| Crystal | Space group | System | Method | Result |
|---|---|---|---|---|
| Si6C | R3m | neutral Si vacancy (site 10 of 12), 42-atom cell | HISS | density of states within about 0.4 eV of the Fermi level 0.138 states/eV per atom |
| Co23B6 | Fm-3m | Al_Co (next to 12 Co), 1 out of 23 | r2SCAN | density of states within about 0.4 eV of the Fermi level 0.815 states/eV per atom; spin polarisation near the Fermi level -54.57 %; net spin moment of the cell 31.75 μB; largest spin moment on one atom 2.221 μB |
| Co2Ni3Al5 | C2/m | - | WC | density of states within about 0.4 eV of the Fermi level 0.586 states/eV per atom |
| auricupride (AuCu3) | - | Zn_Au, 1 out of 8 | HSE06 | density of states within about 0.4 eV of the Fermi level 0.239 states/eV per atom |